Simulation summary

Task: estimate the PBEsol on HSE06 geometries result for Zn on Ga's site next to a vacancy of As in zinc-blende GaAs (space group F-43m) (charge -1, spin 1/2, about Cs symmetry) (remark: this charge is never the stable one).
Answer: combined contribution of all arsenic atoms to the net spin magnetisation 0.37 electrons, combined contribution of all gallium atoms to the net spin magnetisation 0.62 electrons and combined contribution of all zinc atoms to the net spin magnetisation 0.01 electrons

Q: What does PBEsol on HSE06 geometries give for a pair made of As substituting for N and As substituting for N in wurtzite GaN (space group P63mc, hexagonal) (charge state +1, total spin 1/2, point group approx. Cs)?
A: The combined contribution of all arsenic atoms to the net spin magnetisation is 0.48 electrons, the combined contribution of all gallium atoms to the net spin magnetisation is 0.22 electrons and the combined contribution of all nitrogen atoms to the net spin magnetisation is 0.30 electrons.

Q: What does r2SCAN on HSE06 geometries give for As on C's site next to Mg on C's site in C (space group Fd-3m) (charge 0, spin 1/2, about C3v symmetry)?
A: The combined contribution of all arsenic atoms to the net spin magnetisation is 0.24 electrons, the combined contribution of all carbon atoms to the net spin magnetisation is 0.72 electrons and the combined contribution of all magnesium atoms to the net spin magnetisation is 0.04 electrons.